Calculated properties

Calculations on a Ga atom (bonded to 5 O at 1.87 to 1.95 Å) in a-Ga-Zn-O (cation ratio Ga:Zn = 2:1) (quenched structure 5, no defects) with r2SCAN with semicore states (remark: such values missed their lab check; a learned potential made the glass; the sign means little, as η is near 1) yield a nuclear quadrupole coupling constant C_Q of ⁷¹Ga of -12.2 MHz.
With harmonic transition-state theory on RPBE//rev-vdW-DF2, we obtain for SiHC(CH₃)(NCH₃)₂(ads) → SiC(CH₃)(NCH₃)₂(ads) + H(ads) on NiSi(010) (Ni/Si termination, b < a < c) (remark: the surface itself rearranges; a pose that displaces a surface atom is lower) a log10 of the reverse rate constant in s⁻¹ at 300 °C, per site at unit coverages of 9.0.
With PBEsol on HSE06 geometries, we obtain for an O vacancy (charge 0; 3.0 Å into the amorphous Al2O3 from the interface at the Ga face (0001) of Al0.25Ga0.75N; nearest its centre are Al at 1.9 Å, Al at 2.0 Å and Al at 2.0 Å) in a stack of Al2O3 on Al0.25Ga0.75N(0001) (remark: atoms' shifts narrowly missed their lab check; one small model of the interface; the glass has partly ordered) an initial-state Al 2p binding energy shift due to the defect, for a single atom 3.2 Å from the defect centre of 0.02 eV and an initial-state Al 2p binding energy shift due to the defect, for a single atom 3.3 Å from the defect centre of -0.03 eV.
Calculations on an ordinary Ge-Ge bond with one extra H, near the interface of GeO₂ with Ge(001) (in the germanium, 1.1 Å away from interface 1) with HISS (remark: one site in one model; the passivant doesn't stay bonded at the defect; the defect moves or rebonds away from this site; includes a wider rearrangement of the stack; the same calculation in HSE06 missed its lab check) yield an ε(+1/-1) − E_VBM, Ge of 0.41 eV.
Calculations on sulfur diffusion along the coincidence-site-lattice interface between iridium (111) and nitrogen-terminated TiN(111) (16:13 supercell match, relative rotation 13.9°, with the strain (0.8% and 0.8%) applied to TiN) with r²SCAN (remark: this method missed its lab check; an idealized interface) yield a segregation energy relative to the most stable site in bulk Ir (negative = favourable) of -2.58 eV.
With HSE06 ΔSCF on r2SCAN geometries, we obtain for an O atom (of a hydroxyl; neighbours Ga at 2.08 Å (which has 5 O), Ga at 2.13 Å (5 O), In at 2.20 Å (6 O); H at 1.000 Å; 1.0 Å from the defect) at interstitial H (charge +1; as a hydroxyl; nearest metals In at 2.5 Å, In at 2.5 Å, In at 2.7 Å, Ga at 2.7 Å and Ga at 2.7 Å) in a-In-Ga-O (cation ratio In:Ga = 1:2) (remark: a learned potential made the glass; without the cell's charged background, about 0.2 eV higher per unit of positive charge) an oxygen 1s core-level binding energy minus its mean value in the film without defects of 0.99 eV.
Calculations on a C atom (bonded to 2 H and 2 C) of intact adsorbed (2,4-dimethylpentadienyl)(ethylcyclopentadienyl)ruthenium on uncovered (110) face of molybdenum (0.89 nm⁻² coverage) with RPBE ΔSCF on r2SCAN+rVV10 geometries (remark: not checked against measurements; partly dissociated, with a bond stretched by over 18%) yield a core-level C 1s binding-energy shift (relative to C bonded to 2 H and 2 C in gaseous Ru(EtCp)(dmpd), after adding the adsorbate-free surface's work function) of -0.83 eV.
Calculations on nitrogen at the oxygen position in θ-Al₂O₃ (C2/m) (O site in a shell of 3 Al, mean radius 1.79 Å, charge states 0 and -1 with net moments of 1 μB and 0 μB respectively, the -1 state being metastable) with HSE06 (remark: such energies were too low in their lab check) yield a photon energy of vertical emission on electron capture at charge 0, if radiative of 1.97 eV, an optical ionization energy (vertical) for electron detrapping from charge -1 of 4.60 eV, a vertical PL energy, valence band hole captured by the defect at q = -1 of 1.98 eV and a vertical absorption energy for exciting a valence band electron to the defect at charge 0 of 4.60 eV.
With r2SCAN+rVV10, we obtain for W(NtBu)2(NMe2)2 adsorbed on bare Cu2O(111) (undissociated, 0.81 molecules/nm²) a surface distortion energy of 1.19 eV, an energy cost of distorting the adsorbate from its free geometry to its adsorbed geometry of 2.45 eV, an interaction term of the adsorption energy, with adsorbate and surface in their deformed geometries of -7.11 eV and an adsorption energy contribution from nonlocal vdW correlation of -1.24 eV.
Calculations on the B adatom on the (100) surface of cubic Cu (Fm3̄m) (ideal unreconstructed (9 1̄ 1) vicinal, 11.4 Å terraces, steps running along [011], B decorating the step at a linear density of 1/7.6 Å⁻¹ and bonded to 2 step-edge, 2 terrace and 1 subsurface Cu atoms) with RPBE on rescaled PBEsol geometries (remark: not checked against measurements) yield an E − E(most stable terrace site) of 0.08 eV.
Calculations on a sulfur interstitial defect in tetragonal Ti₂N (P4₂/mnm) (ground-state site, S displaces host N from its site, 6-fold Ti coordination, ejected N off the lattice, S supplied by H₂S, H₂ released) with r²SCAN (remark: not checked against measurements; the lowest interstitial has a host atom off its site, which may take a high barrier to reach; in the undisturbed crystal it would dissolve less, bind to vacancies more strongly and perhaps move faster) yield an energy of solution ΔE_sol (ZPE not included) of 0.06 eV and a ZPE-corrected solution energy of 0.00 eV.
With PBE0-D3(BJ) on r2SCAN+rVV10 geometries, we obtain for the reaction Hf-O + HBr → Hf-Br + H-O of one molecule with one Hf-O bond in amorphous Hf2Si2O5N2 (at one 2.09 Å bond picked as typical, with the attacked Hf bonded to 5 O and 2 N, and the leaving O to 3 Hf at angles of 99° and 132° to the bond) (remark: a learned potential made the glass) a calculated E_g(Γ) before the molecule arrives of 5.32 eV.
With rev-vdW-DF2//r2SCAN+rVV10, we obtain for the reaction 1/2 S2(g) → S(surface) on Ge(100) slab with S surface coverage of 1.6 atoms per square nanometre, built from the bare p(2×2) surface with buckled dimers (1.28 nm² supercell) (remark: r2SCAN+rVV10 missed its lab check on metals; a rebuilt layer, which a real surface needn't reach) a mean energy change of the reaction on going from zero to this coverage of -1.74 eV and a ΔE_r averaged over the coverage interval starting at 0.8 nm⁻² and ending at this coverage of -2.07 eV.
With DD-PBE0 on HSE06 geometries, we obtain for Sc on Si's site in 3C-SiC (F-43m) (3C polytype, charge 0, spin 1/2, about C3v symmetry, nucleus: Si with 4 C at 1.84 to 1.90 Å, 3.86 Å from the atom with the most spin, mean of 6 alike) (remark: the isotropic part lacks core polarization) an A_iso(²⁹Si) of 0.88 MHz and a silicon-29 dipolar hyperfine coupling constant (A∥ − A_iso)/2 of -0.24 MHz.
Calculations on AlCl₂F on the Al-terminated (110) surface of D0₂₃ ZrAl₃ with RPBE//rev-vdW-DF2 (remark: the same calculation in rev-vdW-DF2 missed its lab check on binding energies) yield an adsorption free energy in the harmonic approximation at 200 °C and 10 Pa of -0.23 eV, an adsorption free energy in the harmonic approximation at 300 °C and 10 Pa of 0.03 eV and an adsorption free energy in the harmonic approximation at 400 °C and 10 Pa of 0.29 eV.
Calculations on the aqueous oxidation of the Si-C bond of Si(OH)F2-CH2SiH3 (a cluster model of SiC or SiCO) by HO2⁻ (3 further explicit waters, etchant at 1 mol/L, multistep oxidation) with ωB97M-V/C-PCM//B3LYP-D4 (remark: this method missed its lab check) yield a complexation free energy at 25 °C (reactant complex minus separated reactants) of -31.3 kJ mol⁻¹, a Gibbs free energy change at 25 °C from the separated reactants to transition state 1 (Si-O bond-forming step) of 12.8 kJ mol⁻¹, a G_rel of the intermediate (adduct, 25 °C, separated reactants as reference) of -27.9 kJ mol⁻¹ and a product-complex free energy at 25 °C, referenced to the free reactants of -352.8 kJ mol⁻¹.